DFT results

PET-OMat-S+D3(BJ) (machine-learned potential) predicts that chlorine replacing selenium in trigonal ordered WS1.5Se0.5 [P3m1] (1-in-4 replacement) has a substitution energy of 0.2 eV.